First-principles data

CoNi₅Ga₂ (Pbam)
functional: DFT (r2SCAN)
site moments (Co): 1.86 μB

Ru₂ZrGe (Fm-3m)
functional: DFT (r2SCAN)
bulk modulus: 223 GPa

Ba₂Au₄AlGe₃ (P-4m2)
functional: DFT (r2SCAN)
states at Fermi level with spin-orbit coupling: 0.41 per eV per atom

Hf2OsH2 (I4/mmm)
functional: DFT (r2SCAN)
mean Bader basin volume (Hf): 12.7 Å³
mean Bader basin volume (Os): 23.9 Å³
mean Bader basin volume (H): 5.9 Å³